Crystal & Case & Functional & Remark & ²⁹Si a_iso [MHz] & Axial component b of the ²⁹Si hyperfine tensor (A∥ = a + 2b) [MHz] \\
\hline
diamond cubic Si & Tc_Si, charge 0, spin 1/2, about D2d symmetry, nucleus: Si with 4 Si at 2.36 Å, 7.69 Å from the atom with the most spin, mean of 4 alike & HSE06 & the isotropic part lacks core polarization & -1.21 & -0.18 \\